First-principles data

We ran r²SCAN+rVV10 on NaPuSn2Br8 (P-1) and found that its first-neighbor distance r(Sn–Br) is 2.78 Å, its first-neighbor distance r(Pu–Br) is 2.86 Å and its first-neighbor distance r(Na–Br) is 2.91 Å.
We ran r²SCAN+U on RaEuCuFeO5 (P4mm) and found that its first-neighbor distance r(Fe–O) is 1.85 Å, its first-neighbor distance r(Cu–O) is 1.96 Å, its first-neighbor distance r(Eu–O) is 2.42 Å and its first-neighbor distance r(Ra–O) is 2.80 Å.
We ran DFT-r2SCAN on La2Pd4ZnSb3 (P-4m2) and found that its first-neighbor distance r(Pd–Sb) is 2.60 Å, its first-neighbor distance r(Pd–Zn) is 2.60 Å and its first-neighbor distance r(La–Sb) is 3.41 Å.
We ran DFT-r2SCAN on SrP2 (P2_1/m) and found that its distance between nearest phosphorus atoms is 2.24 Å and its first-neighbor distance r(Sr–P) is 3.07 Å.
We ran r²SCAN+rVV10 on RbAcSiS4 (P21/m) and found that its first-neighbor distance r(Si–S) is 2.10 Å, its first-neighbor distance r(Ac–S) is 2.98 Å and its first-neighbor distance r(Rb–S) is 3.42 Å.
We ran r²SCAN+rVV10 on K3TlI4 (I4/mmm) and found that its first-neighbor distance r(K–I) is 3.49 Å and its first-neighbor distance r(Tl–I) is 3.49 Å.
When Fr2VCl5F (I4mm) is calculated with r²SCAN+U+rVV10, the first-neighbor distance r(V–F) is 1.77 Å, the first-neighbor distance r(V–Cl) is 2.31 Å and the first-neighbor distance r(Fr–Cl) is 3.60 Å.
We ran DFT-r2SCAN on PrNi9Si2 (I4_1/amd) and found that its first-neighbor distance r(Ni–Si) is 2.32 Å and its first-neighbor distance r(Pr–Ni) is 3.03 Å.
When EuPdPtAl2 (P4/nmm) is calculated with DFT-r2SCAN, the first-neighbor distance r(Pt–Al) is 2.50 Å, the first-neighbor distance r(Pd–Al) is 2.51 Å and the first-neighbor distance r(Eu–Pt) is 3.31 Å.
We ran r²SCAN+rVV10 on vanadium diselenide (R3m) and found that its first-neighbor distance r(V–Se) is 2.49 Å.
We ran DFT-r2SCAN on Y4RuIn2 (C2/m) and found that its first-neighbor distance r(Y–Ru) is 2.70 Å and its distance between nearest indium atoms is 3.02 Å.
When V3FeRu2 (Cmmm) is calculated with DFT-r2SCAN, the first-neighbor distance r(V–Fe) is 2.52 Å and the first-neighbor distance r(V–Ru) is 2.55 Å.
When Ba2Ac2Te5 (Cmce) is calculated with r²SCAN+rVV10, the first-neighbor distance r(Ac–Te) is 3.30 Å and the first-neighbor distance r(Ba–Te) is 3.37 Å.
When Ti2PdPtAl2 (P-6m2) is calculated with DFT-r2SCAN, the first-neighbor distance r(Pd–Al) is 2.55 Å, the first-neighbor distance r(Pt–Al) is 2.55 Å and the distance between nearest titanium atoms is 2.67 Å.
We ran DFT-r2SCAN on Ba2RhAu (Amm2) and found that its first-neighbor distance r(Rh–Au) is 2.77 Å, its first-neighbor distance r(Ba–Au) is 3.29 Å and its first-neighbor distance r(Ba–Rh) is 3.30 Å.
When Fr4CdAs2 (R-3m) is calculated with r²SCAN+rVV10, the first-neighbor distance r(Cd–As) is 2.48 Å and the first-neighbor distance r(Fr–As) is 3.62 Å.
When La2NiGa (P2_1/m) is calculated with DFT-r2SCAN, the first-neighbor distance r(Ni–Ga) is 2.41 Å and the first-neighbor distance r(La–Ni) is 2.59 Å.
We ran DFT-r2SCAN on Y3S4 (I4/mmm) and found that its first-neighbor distance r(Y–S) is 2.73 Å.
When ordered Ga0.25Al0.75 (Pmmm) is calculated with DFT-r2SCAN, the distance between nearest aluminum atoms is 2.80 Å and the first-neighbor distance r(Ga–Al) is 2.82 Å.
We ran DFT-r2SCAN on GdCmV2O8 (I-4m2) and found that its first-neighbor distance r(V–O) is 1.71 Å, its first-neighbor distance r(Gd–O) is 2.36 Å and its shortest Cm–O bond length is 2.37 Å.
When Ba2NiAgZn6 (Fm-3m) is calculated with DFT-r2SCAN, the first-neighbor distance r(Ni–Zn) is 2.31 Å, the first-neighbor distance r(Ag–Zn) is 2.54 Å and the first-neighbor distance r(Ba–Zn) is 3.43 Å.
When C2H6CoO6 (P2_1/c) is calculated with r²SCAN+U+rVV10, the first-neighbor distance r(H–O) is 0.98 Å, the first-neighbor distance r(H–C) is 1.10 Å, the first-neighbor distance r(C–O) is 1.26 Å and the first-neighbor distance r(Co–O) is 2.05 Å.
When K3InPa2Te6 (C2/m) is calculated with r²SCAN+rVV10, the first-neighbor distance r(Pa–Te) is 2.94 Å, the first-neighbor distance r(In–Te) is 3.31 Å and the first-neighbor distance r(K–Te) is 3.42 Å.
We ran DFT-r2SCAN on La2Cu2Sn (Cmmm) and found that its distance between nearest copper atoms is 2.58 Å, its first-neighbor distance r(Cu–Sn) is 2.88 Å and its first-neighbor distance r(La–Cu) is 3.05 Å.
When Mg2Ir12Si7 (P-6) is calculated with DFT-r2SCAN, the first-neighbor distance r(Ir–Si) is 2.28 Å and the first-neighbor distance r(Mg–Si) is 2.97 Å.
When NbPd6Au5 (Cmmm) is calculated with DFT-r2SCAN, the first-neighbor distance r(Nb–Pd) is 2.75 Å and the first-neighbor distance r(Pd–Au) is 2.75 Å.
When YbOs2Al10 (Cmcm) is calculated with DFT-r2SCAN, the first-neighbor distance r(Os–Al) is 2.56 Å, the distance between nearest aluminum atoms is 2.61 Å and the first-neighbor distance r(Yb–Al) is 3.15 Å.
When LiCuNpTe3 (Pmma) is calculated with r²SCAN+rVV10, the first-neighbor distance r(Cu–Te) is 2.61 Å, the first-neighbor distance r(Li–Te) is 2.91 Å and the first-neighbor distance r(Np–Te) is 3.03 Å.
When SrNi3Si2 (P6_3/mmc) is calculated with DFT-r2SCAN, the first-neighbor distance r(Ni–Si) is 2.27 Å, the distance between nearest nickel atoms is 2.52 Å and the first-neighbor distance r(Sr–Si) is 3.25 Å.
When IrTe5 (C2/m) is calculated with r²SCAN+rVV10, the first-neighbor distance r(Ir–Te) is 2.66 Å and the distance between nearest tellurium atoms is 3.03 Å.
When NpO2Br2 (I4/mmm) is calculated with r²SCAN+rVV10, the first-neighbor distance r(Np–O) is 2.03 Å and the first-neighbor distance r(Np–Br) is 2.63 Å.
When Na2MgIrO4 (P2/m) is calculated with DFT-r2SCAN, the first-neighbor distance r(Ir–O) is 2.02 Å, the first-neighbor distance r(Mg–O) is 2.10 Å and the first-neighbor distance r(Na–O) is 2.32 Å.